First-principles data

formula  case  theory  remark  co-adsorption energy of the two reactant molecules (negative if bound) [eV]  relative energy of the separated products (separated reactants = 0) [eV]  ΔE_rxn (separated reactants → separated products, best site found) [eV]  reaction energy before product desorption (relative to isolated reactants) [eV]
a-SiO2 with 2.1 OSiMe3/nm² and 2.1 OH/nm²  etch step (*O)3Si(OSi(CH3)3) + HF(g) + H2O(g) → (*O)2SiF(OSi(CH3)3) + *OH + H2O(g) (HF breaking the Si-O back bond, with H2O as the proton's relay), surface Si with pre-reaction bonds to O of 1.59, 1.61, 1.65 and 1.65 Å, of which the 1.61 Å one breaks, lateral cell area 1.45 nm²  r2SCAN+rVV10  not checked against measurements; one patch of a glass that a learned potential made; one site of one small amorphous model  -1.21  -0.25  -1.52  -0.74